DFT results

When an isolated neutral Li–Si atom pair (pair energy minus the sum of the isolated-atom energies, lowest state found) is calculated with scalar-relativistic r2SCAN (remark: not checked against measurements), the pair potential V(r) at r = 1.2 Å is 8.380 eV, the pair potential V(r) at r = 1.3 Å is 6.072 eV, the pair potential V(r) at r = 1.4 Å is 4.295 eV, the pair potential V(r) at r = 1.5 Å is 2.529 eV, the pair potential V(r) at r = 1.6 Å is 1.159 eV and the pair potential V(r) at r = 1.8 Å is -0.625 eV.
We ran ωB97M-V/C-PCM//B3LYP-D4 on the aqueous cleavage of the Si-O bond of Si(OSiH3)2Cl-OSiH3 (a cluster model of SiO2) by water (3 further explicit waters, in pure water, associative path) (remark: this method missed its lab check) and found that its ΔG‡(25 °C, largest rise from reactants or any earlier minimum) is 74.5 kJ mol⁻¹ and its decadic logarithm of the Eyring–Polanyi rate per bond in s⁻¹ at 25 °C in neat water is -0.3.
When a surface Si atom (bonded to N and Si, and to F and Cl of the adsorbate; 0.5 Å above the adsorbate-free surface's top heavy atom) beside reacted ClF3 (split into Cl (on Si) and 3 × F (on Si)) on Si(100)-(2×1), with one NH2 and one H on each dimer, and every NH2 on the same side of the row (coverage 0.85 per nm²) is calculated with r2SCAN ΔSCF on r2SCAN+rVV10 geometries (remark: other products may be lower), the Si 2p3/2 XPS peak position on a binding-energy scale zeroed at the adsorbate-free surface's vacuum level and calibrated with one measured line is 106.36 eV, the Si 2p3/2 binding energy shift relative to the substrate peak is 3.11 eV, the initial-state term of ΔE_B(Si 2p3/2) relative to the substrate line is 1.69 eV and the final-state relaxation term in BE(Si 2p3/2) − BE(substrate Si 2p3/2) is 1.42 eV.
When a Ga atom (bonded to 4 O; 3.53 Å from the defect) at an O vacancy (charge 0; the missing O was bonded to 2 In, 1 Ga and 1 Zn; nearest metals Ga at 2.0 Å, Zn at 2.5 Å, In at 2.6 Å, In at 2.9 Å and Zn at 3.3 Å) in reduced-density amorphous InGaZnO4 (ρ = 4.75 g cm⁻³) is calculated with LAK on r2SCAN geometries (remark: such values missed their lab check; a learned potential made the glass), the gallium-71 quadrupolar coupling C_Q is 16.7 MHz.
When an In atom (bonded to 6 O at 2.11 to 2.54 Å) in amorphous indium gallium oxide with an atomic In:Ga ratio of 3:1 (sample 4, generated by quenching, no defect introduced) is calculated with r2SCAN with semicore states (remark: such values missed their lab check, which had only other elements; a learned potential made the glass), the ¹¹⁵In NQCC (C_Q) is -247 MHz.
When Mo(C2H5)I3 adsorbed on Mo(110) is calculated with rev-vdW-DF2 (remark: this method missed its lab check; some starts fell apart, so it may be short-lived), the energy of formation from Mo(s), CH4(g), HI(g) and H2(g) is -5.45 eV.
When a C atom (in C14H17Ru; bonded to H, 2 C and Ru; one of 8 alike) of the adsorbed product of the step Ru(EtCp)2 → C14H17Ru* + H* (Ru(EtCp)2 dissociates at a C-H bond of an ethyl's CH3) on Ir(111)-(2×2)-O (θ = 1/4, fcc sites) (surface concentration Γ = 0.98 nm⁻²) is calculated with RPBE ΔSCF on r2SCAN+rVV10 geometries (remark: not checked against measurements; the product may have lower forms; the hole is probably overscreened in this small cell; a charge-transfer final state, so the main line may lie higher), the shift in carbon 1s binding energy from that of carbon bonded to H, 2 C and Ru in gaseous bis(ethylcyclopentadienyl)ruthenium, 1.43, 1.43 and 2.18 Å from its non-hydrogen neighbors, once the adsorbate-free surface's work function is added is -0.03 eV.
When a substitutional H impurity at the F site in trigonal yttrium oxyfluoride (μ_i = μ_i(pure element) for every species) is calculated with HSE06 (remark: not checked against measurements), the formation energy with the Fermi level at midgap is 5.04 eV, the stable charge state q at midgap E_F is 0.00 e, the defect formation energy of the +2 charge state for E_F at the valence band edge is -1.41 eV, the defect formation energy of the 0 charge state for E_F at the valence band edge is 5.04 eV, the defect formation energy of the -1 charge state for E_F at the valence band edge is 11.20 eV and the defect formation energy of the -2 charge state for E_F at the valence band edge is 17.50 eV.
We ran DD-PBE0 on N_O in amorphous In-Ga oxide (In:Ga = 1:5) (at an O site with original Ga–O bond lengths of 1.84, 1.84 and 1.92 Å) (remark: a learned potential made the glass; not checked against measurements, and a related check on crystals missed; a single hole may be bound too weakly; one site in one model) and found that its E_c − ε(0/−) is 1.69 eV and its acceptor ionization energy (0/−) is 2.73 eV.
When F-43m SiGe containing 7.3×10²⁰ cm⁻³ of Tl_Si defects (3.12% of Si sites) (ordered alloy, neutral dopants in a periodic supercell, undoped r2SCAN lattice parameters, without SOC) is calculated with TASK on r2SCAN geometries (remark: not checked against measurements), the rigid-band E_V − E_F of the undoped host at the same hole density is 0.329 eV and the electronic density of states at E_F from the undoped band structure, held rigid with the same number of valence band holes is 3.6e+21 per eV per cm³.
We ran r2SCAN+rVV10 on an N atom (bonded to H and 2 C, and to Si of the surface) of intact adsorbed HNMe2 on dried amorphous SiO2, with strained, exposed Si and 1.4 free OH per nm² (coverage 0.69 per nm²) (remark: one small patch, and a learned potential made the glass; the surface is metastable, as it has a lower form) and found that its length of the N–H bond is 1.02 Å, its length of the N–C bond is 1.49 Å, its adsorbate–substrate bond distance d(N–Si) is 1.90 Å and its z coordinate relative to the highest non-hydrogen atom of the slab without adsorbate is 0.3 Å.
We ran harmonic transition-state theory on rev-vdW-DF2 on the elementary step Al(N(CH3)2)2* + CoCl2* → Al(N(CH3)2)2Cl* + CoCl* on CoAl(110) with mixed Al/Co termination (remark: this method missed its lab check on barriers; a lower minimum lies just before the saddle) and found that its lg(k_f/s⁻¹) at 200 °C, site-normalised, unit coverages is 7.7, its lg(k_f/s⁻¹) at 300 °C, site-normalised, unit coverages is 8.6 and its lg(k_f/s⁻¹) at 400 °C, site-normalised, unit coverages is 9.2.